Calculated properties

Crystal; Method; Remark; Log10 of the desorption rate constant in s⁻¹ (200 °C); Log10 of the desorption rate constant in s⁻¹ (300 °C); Log10 of the desorption rate constant in s⁻¹ (400 °C)
Al(CH3)I2* on Al-terminated D0₂₃ (tI16) ZrAl3(110); detailed balance with unit sticking on optB88-vdW//rev-vdW-DF2; "the same calculation in rev-vdW-DF2 missed its lab check on binding energies; some starts fell apart, so it may be short-lived"; -2.4; 1.1; 3.6
CH3Cl surface species on a Ni2Al3(10-11) slab with aluminum termination; detailed balance with unit sticking on optB88-vdW//rev-vdW-DF2; the same calculation in rev-vdW-DF2 missed its lab check on binding energies; 10.1; 10.8; 11.2
Al(N(CH3)2)2I adsorbed on Al/Cu-terminated η2-CuAl(001) (axes b < c < a); detailed balance with unit sticking on r2SCAN+rVV10//rev-vdW-DF2; the same calculation in rev-vdW-DF2 missed its lab check on binding energies; -14.9; -8.8; -4.5
Al(CH3CH(CH2)CH3)2Cp adsorbed on Al/Cu-terminated θ-CuAl2(101); detailed balance with unit sticking on rev-vdW-DF2; this method missed its lab check on binding energies; 4.1; 6.7; 8.4
cyclo[CH(CH3)CH2CH2CH2CH2]* on Rh(100); detailed balance with unit sticking on optB88-vdW//rev-vdW-DF2; the same calculation in rev-vdW-DF2 missed its lab check on binding energies; 7.1; 8.7; 9.9